4-layer WSe<sub>2</sub> structure ordered AbA, BaB, AbA, BaB from bottom to top, site letters run upward through the stack, cations lowercase and anions uppercase by rev-vdW-DF2 with spin-orbit coupling (remark: not checked against measurements) => mean on-site electrostatic potential of layer 2 with respect to that of layer 1 (layers labeled from the bottom) 9.3 mV, mean on-site electrostatic potential of layer 3 with respect to that of layer 2 (layers labeled from the bottom) 0.0 mV, mean on-site electrostatic potential of layer 4 with respect to that of layer 3 (layers labeled from the bottom) -9.3 mV